Compound	Space group	Method	Result
monoclinic magnesium zinc nitride Mg8ZnN6	C2/m	the study of doping limits (r2SCAN, against HSE06's band edges)	n-type doping limit below the conduction-band bottom 0.23 eV
orthorhombic calcium tin oxide Ca3Sn2O7	Cmc21	the study of doping limits (r2SCAN, against HSE06's band edges)	n-type doping limit below the conduction-band bottom 0.08 eV; p-type doping limit above the valence-band top 1.82 eV
monoclinic lanthanum vanadate	-	the study of doping limits (r2SCAN, against HSE06's band edges)	n-type doping limit below the conduction-band bottom 0.28 eV
monoclinic sodium gallium sulfide Na2Ga2S3	C2/m	the study of doping limits (r2SCAN+rVV10, against HSE06's band edges)	n-type doping limit below the conduction-band bottom 0.68 eV; p-type doping limit above the valence-band top -0.20 eV
orthorhombic strontium gallium hydride SrGaH5	Pnma	the study of doping limits (r2SCAN, against HSE06's band edges)	n-type doping limit below the conduction-band bottom 0.80 eV; p-type doping limit above the valence-band top 2.39 eV
AgInTe2	I-42d	the study of doping limits (r2SCAN, against HSE06's band edges)	n-type doping limit below the conduction-band bottom -0.01 eV; p-type doping limit above the valence-band top -0.14 eV
monoclinic CdAg2GeTe2Se2	C2	the study of doping limits (r2SCAN+rVV10, against HSE06's band edges)	n-type doping limit below the conduction-band bottom 0.26 eV; p-type doping limit above the valence-band top 0.21 eV; lower doping limit 0.21 eV
beta-tellurium dioxide	Pbca	the study of doping limits (r2SCAN+rVV10, against HSE06's band edges)	n-type doping limit below the conduction-band bottom 0.41 eV; p-type doping limit above the valence-band top 0.61 eV
rhombohedral GaCdSbTe	R3m	the study of doping limits (r2SCAN, against HSE06's band edges)	n-type doping limit below the conduction-band bottom -0.50 eV; p-type doping limit above the valence-band top -0.06 eV; higher doping limit -0.06 eV
monoclinic barium tungsten nitride BaWN3	P21/c	the study of doping limits (r2SCAN, against HSE06's band edges)	n-type doping limit below the conduction-band bottom 0.36 eV; p-type doping limit above the valence-band top 0.49 eV; higher doping limit 0.49 eV
monoclinic Be2Ge2AsP3	C2	the study of doping limits (r2SCAN, against HSE06's band edges)	n-type doping limit below the conduction-band bottom 0.08 eV; p-type doping limit above the valence-band top -0.24 eV
rhombohedral potassium praseodymium telluride KPrTe2	R-3m	the study of doping limits (r2SCAN+rVV10, against HSE06's band edges)	n-type doping limit below the conduction-band bottom -0.604 eV; p-type doping limit above the valence-band top 0.06 eV
monoclinic sodium hafnium selenide Na2HfSe3	C2/m	the study of doping limits (r2SCAN+rVV10, against HSE06's band edges)	n-type doping limit below the conduction-band bottom -0.22 eV; p-type doping limit above the valence-band top -0.01 eV; higher doping limit -0.01 eV
tetragonal HgAg2GeSe4	I-42m	the study of doping limits (r2SCAN, against HSE06's band edges)	n-type doping limit below the conduction-band bottom -0.30 eV; p-type doping limit above the valence-band top 0.22 eV
PrZnSbO	P4/nmm	the study of doping limits (r2SCAN+rVV10, against HSE06's band edges)	n-type doping limit below the conduction-band bottom 0.19 eV; p-type doping limit above the valence-band top -1.14 eV
Hg2SnSe4	I-4	the study of doping limits (r2SCAN+rVV10, against HSE06's band edges)	n-type doping limit below the conduction-band bottom -0.49 eV; p-type doping limit above the valence-band top 0.38 eV
La3CuSiS7	P63	the study of doping limits (r2SCAN, against HSE06's band edges)	n-type doping limit below the conduction-band bottom 0.37 eV; p-type doping limit above the valence-band top -0.01 eV; higher doping limit 0.37 eV
MgSnN2	Pna21	the study of doping limits (r2SCAN+rVV10, against HSE06's band edges)	n-type doping limit below the conduction-band bottom -0.54 eV; p-type doping limit above the valence-band top 1.18 eV; lower doping limit -0.54 eV
YInSe3	R3m	the study of doping limits (r2SCAN+rVV10, against HSE06's band edges)	n-type doping limit below the conduction-band bottom -0.42 eV; p-type doping limit above the valence-band top 0.38 eV; lower doping limit -0.42 eV
In2GeTe	I-42d	the study of doping limits (r2SCAN, against HSE06's band edges)	n-type doping limit below the conduction-band bottom -0.53 eV; p-type doping limit above the valence-band top 0.17 eV; lower doping limit -0.53 eV
monoclinic indium zirconium selenide In2ZrSe3	P21/m	the study of doping limits (r2SCAN+rVV10, against HSE06's band edges)	n-type doping limit below the conduction-band bottom -0.11 eV; p-type doping limit above the valence-band top -0.14 eV
monoclinic magnesium cadmium telluride Mg2CdTe3	Cc	the study of doping limits (r2SCAN, against HSE06's band edges)	n-type doping limit below the conduction-band bottom 0.09 eV; p-type doping limit above the valence-band top 0.16 eV; higher doping limit 0.16 eV
wurtzite-derived zinc silicon nitride	-	the study of doping limits (r2SCAN, against HSE06's band edges)	n-type doping limit below the conduction-band bottom 0.75 eV; p-type doping limit above the valence-band top 1.45 eV
SrMgO2	Pnma	the study of doping limits (r2SCAN, against HSE06's band edges)	n-type doping limit below the conduction-band bottom -0.06 eV